DFT results

compound  space group  case  method  remark  result
cubic AlNi3  Pm-3m  Cl interstitial defect, another low site, Cl next to 6 Ni, host Ni displaced off the lattice sites, 1.21 Å from the nearest ideal Ni site  RPBE on rescaled r2SCAN geometries  not checked against measurements; run without spin, though r2SCAN would give the crystal moments; the small cell strains the interstitial, raising its energy  relative energy (above r2SCAN's most stable site, which has Cl next to 6 Ni; without zero-point energy) 0.00 eV
trigonal Ta2N  P-31m  Cl interstitial defect, another low-energy site, Cl with 6 Ta and 8 N neighbors, 2.16 Å from the nearest ideal Ta lattice position  r2SCAN+rVV10 on rescaled r2SCAN geometries  not checked against measurements; the lowest interstitial has a host atom off its site, which may take a high barrier to reach  relative energy (above r2SCAN's most stable site, which has Cl next to 6 Ta and 1 N, host N displaced off the lattice sites; without zero-point energy) 0.01 eV
orthorhombic TiSi2  Fddd  H interstitial defect, another low-energy site, H with 2 Si and 2 Ti neighbors, 1.50 Å from the nearest ideal Si lattice position  r2SCAN+rVV10 on rescaled r2SCAN geometries  not checked against measurements  relative energy (above r2SCAN's most stable site, which has H next to 2 Si and 2 Ti; without zero-point energy) 0.08 eV
cubic Al2Au  Fm-3m  F interstitial defect, competing low-energy geometry, F–Al coordination number 2, d(F–nearest ideal Al site) = 1.50 Å  PBEsol on rescaled r2SCAN geometries  not checked against measurements  relative energy (above r2SCAN's most stable site, which has F next to 2 Al; without zero-point energy) 0.10 eV